Computed values

hexagonal CuMgP [P-62m]
functional: PBEsol
remark: without LO-TO splitting
highest-frequency Γ mode without LO–TO splitting: 332 cm⁻¹

monoclinic O8P2SrTa [C2/m]
functional: PET-OMAD-S (machine-learned potential)
remark: without LO-TO splitting
highest-frequency Γ mode without LO–TO splitting: 1167 cm⁻¹

rhombohedral Pb4PtS4Se [R-3m]
functional: r2SCAN
remark: without LO-TO splitting
highest-frequency Γ mode without LO–TO splitting: 248 cm⁻¹

KLi2SbS4 [I-42m], +4.5% shear strain between [110] and [001]
functional: PBEsol
remark: without LO-TO splitting
highest-frequency Γ mode without LO–TO splitting: 376 cm⁻¹